Computed values

With DFT-PBEsol, we obtain for an orthorhombic Ti5Ru6Sb(001) slab (Immm) (13.0 Å film) a surface energy of 3.0 J/m2.